Computed values

| crystal | symmetry | case | functional | remark | result |
|---|---|---|---|---|---|
| Cu3SbSe4 | P-43m | on the lattice of Cu3AsSe4 | v2-sregTM | - | average DOS within approximately ±0.2 eV of the Fermi level 0.268 states/eV per atom |
| Pd5Ge2Si3 | P4/mmm, No. 123 | same cell size and shape as Ru5Ge2Si3 | DFT-r2SCAN | - | phonon resistivity ρph perpendicular to c at room temperature 11.38 μΩ cm; phonon-induced electrical resistivity in the c direction at room temperature 17.76 μΩ cm; λe-ph 0.481; electron mean free path at room temperature 8.181 nm |
| PdAu2AgIn | P3m1, No. 156 | same cell size and shape as CoAu2AgIn | DFT-PBEsol | - | lowest optical phonon frequency at Γ (imaginary shown as negative) 80.05 1/cm |
| Hf2Ti3VIn2C2 | Fmmm | - | DFT-PBEsol | doubtful: the cell and its end members may not have kept one structure | formation energy referenced to the P4/mmm phases of HfTi2InC and HfV2InC 3.815 meV per atom |
| Nb3Mo3Al2 | Pmm2, No. 25 | - | TM | doubtful: it includes the strain energy of another functional's geometry | formation enthalpy -0.23 eV/atom |
| Ti5VNiPd | Pmm2, No. 25 | +3% (100) biaxial strain | r2SCAN+SOC | - | volume 15.5 Å3/atom |
| Y4Al2O | I4/mmm, No. 139 | - | DFT-PBEsol | - | mass density 4.340 g/cm^3; avg. NN distance rNN 2.617 Å; lattice parameter a 4.542 Å; c-axis lattice parameter 15.79 Å; average distance from the Al site to its 9 nearest neighbors 3.176 Å |
| Ga3B2NP4 | R3m, No. 160 | - | PET-MAD-S 1.6 (machine-learned potential) | - | isotropic shear modulus μ (Hill approximation) 84.04 GPa; Young's modulus (Voigt–Reuss–Hill average) 204.9 GPa; elastic stiffness coefficient c11 226.1 GPa; elastic stiffness coefficient c12 57.06 GPa; elastic stiffness coefficient c13 59.06 GPa; elastic stiffness coefficient c33 299.6 GPa |